Simulation summary

Ru4NiAu in P4/mmm | WC | density of states within about 0.2 eV of the Fermi energy 1.234 states/eV per atom | spin polarization P close to the Fermi level -2.49 % | largest local magnetic moment (spin contribution) 0.198 μ_B
NbVCo2Sb2 in P-4m2 | rSCAN | density of states within about 0.2 eV of the Fermi energy 0.600 states/eV per atom | spin polarization P close to the Fermi level 96.87 % | largest local magnetic moment (spin contribution) 2.096 μ_B
fcc Pd | AM05 | density of states within about 0.2 eV of the Fermi energy 2.210 states/eV per atom | average Fermi velocity 2.909 10⁵ m/s
Sc3Pd2Ni in P4/mmm, uniaxially strained by -3% along [110] | optB88-vdW | density of states within about 0.2 eV of the Fermi energy 0.656 states/eV per atom | σ_uniaxial (tensile > 0) -3.475 GPa